Simulation summary

lithium iodate (LiIO₃) [No. 173], titanium incorporated on the iodine sublattice, 1 in 6 / GGA-PBE / total spin moment per cell: 1 μB / maximum local spin moment: 0.238 μB
strontium nickel tungstate (Sr₂NiWO₆) [No. 87], nitrogen incorporated on the oxygen sublattice (6-fold site), 16.7% N / GGA-PBEsol / total spin moment per cell: 1 μB / maximum local spin moment: 0.775 μB
InGa3TeSe3 [P1], Ge substituting for Ga (site 5 of 6), 1 in 12 / HSE (remark: doubtful) / total spin moment per cell: 0.028 μB / maximum local spin moment: 0.001 μB
ordered Cd₀.₂₅Hg₀.₇₅Te [No. 215], arsenic incorporated on the tellurium sublattice, 12.5% As / HSEsol (remark: doubtful) / total spin moment per cell: 0.250 μB / maximum local spin moment: 0.045 μB
ordered MoS₀.₂₅Se₁.₇₅ [No. 156], neutral molybdenum-site vacancy (site 2 of 4), 36-atom cell / LDA (remark: doubtful) / total spin moment per cell: 0.000 μB
B20 CoSi [P213], neutral Si vacancy, 32-atom cell / WC (remark: doubtful: the moment doesn't fit the electron count, so bands are partly filled on this k-mesh) / total spin moment per cell: 2.718 μB / maximum local spin moment: 0.248 μB
alpha-V2O5 [Pmmn], neutral O vacancy (2-fold site), 28-atom cell / GGA-PBEsol (remark: doubtful: the moment doesn't fit the electron count, so bands are partly filled on this k-mesh) / total spin moment per cell: 1.875 μB / maximum local spin moment: 0.344 μB
ordered Sc₀.₈In₀.₂N [No. 87], manganese incorporated on the scandium sublattice, 1 in 12 / GGA-PBE (remark: doubtful: the moment doesn't fit the electron count, so bands are partly filled on this k-mesh) / total spin moment per cell: 2.445 μB / maximum local spin moment: 2.622 μB